Calculations on ZrIr₆Al (P4/mmm, #123) with BLYP yield a density of states within about 0.2 eV of the Fermi level of 0.861 states/eV per atom.
Calculations on V₂MoSe₄Te₂ (P6̄m2, #187) with mBEEF yield a density of states within about 0.2 eV of the Fermi level of 0.252 states/eV per atom, a spin polarisation near the Fermi level of 37.14 % and a largest spin moment on one atom of 1.381 μB.
Calculations on CoPtAs (F4̄3m, #216) with HSE06 yield a density of states within about 0.2 eV of the Fermi level of 0.411 states/eV per atom, a spin polarisation near the Fermi level of -7.44 % and a largest spin moment on one atom of 1.705 μB.
Calculations on α-Ta2C (P-3m1) (+1.5% biaxial strain in the (11-20) plane) with TASK yield a density of states within about 0.2 eV of the Fermi level of 0.218 states/eV per atom.
Calculations on SrCaN4 (C2) with optB88-vdW yield a density of states within about 0.2 eV of the Fermi level of 0.453 states/eV per atom.
With PBEsol, we obtain for Mg₂Hg₃SeTe₄ (Immm, #71) a density of states within about 0.2 eV of the Fermi level of 0.398 states/eV per atom.
With r²SCAN, we obtain for W₄Mo₃ (I4/mmm, #139) (under uniaxial strain of -1% in the [110] direction) (remark: doubtful) a density of states within about 0.2 eV of the Fermi level of 0.443 states/eV per atom.
Calculations on FeTe (iron monotelluride) (Fm3̄m, #225) (using the GaTe cell parameters) with TASK yield a density of states within about 0.2 eV of the Fermi level of 2.083 states/eV per atom, a mean Fermi velocity of 1.157 10⁵ m/s, a spin polarisation near the Fermi level of -98.35 % and a largest spin moment on one atom of 3.680 μB. Experiment gives unstrained FeTe (P4/nmm) an ordered moment of 2 μB (for Fe, approximate value, slight excess Fe, neutron diffraction).
With PBEsol, we obtain for TiMnFePt (F4̄3m, #216) (+0.75% (001) biaxial strain) a density of states within about 0.2 eV of the Fermi level of 0.468 states/eV per atom, a mean Fermi velocity of 3.004 10⁵ m/s, a spin polarisation near the Fermi level of 42.18 %, a largest spin moment on one atom of 3.287 μB, a magnetocrystalline anisotropy (positive for an easy axis) of -0.023 meV/atom and a magnetocrystalline anisotropy per volume (positive for an easy axis) of -0.275 MJ/m³.
With r²SCAN, we obtain for Nb2Ti4Cu3 (P-3m1) a density of states within about 0.2 eV of the Fermi level of 0.839 states/eV per atom.
Calculations on CeSeF (P6₃/mmc, #194) with TM yield a density of states within about 0.2 eV of the Fermi level of 1.316 states/eV per atom, a spin polarisation near the Fermi level of 99.28 % and a largest spin moment on one atom of 0.962 μB.
Calculations on Hf₃TiBi₂As₂ (P3m1, #156) with HSEsol yield a density of states within about 0.2 eV of the Fermi level of 0.206 states/eV per atom.